With DFT-LDA, we obtain for Al substituting for In (site 3 of 3) in In3GaSe4 (space group Cm) (1 in 12) a calculated largest eigenvalue gap in the neighborhood of the Fermi level of 0.372 eV and a calculated gap between the highest occupied and lowest unoccupied levels of 0.372 eV.

With DFT-LDA, we obtain for a neutral As vacancy (site 2 of 2) in In5As3S3 (space group Pm) (33-atom cell) a calculated largest eigenvalue gap in the neighborhood of the Fermi level of 0.339 eV and a calculated gap between the highest occupied and lowest unoccupied levels of 0.000 eV.

With HSE06 hybrid DFT, we obtain for Hg-site Ga (Ga_{Hg}) in MgHg3Te4 (space group P-43m, #215) (1-in-12 replacement) a calculated largest eigenvalue gap in the neighborhood of the Fermi level of 0.638 eV and a calculated gap between the highest occupied and lowest unoccupied levels of 0.000 eV.

With GW (G₀W₀@PBEsol), we obtain for a neutral Se vacancy in a sheet of WMoS3Se (36-atom cell) a calculated largest eigenvalue gap in the neighborhood of the Fermi level of 1.991 eV and a calculated gap between the highest occupied and lowest unoccupied levels of 1.991 eV.